First-principles data

Within N12, Cu$_{2}$Co$_{3}$Ti$_{2}$ [R3m, #160] (remark: doubtful: it includes the strain energy of another functional's geometry) is found to have a formation energy of 0.13 eV/atom.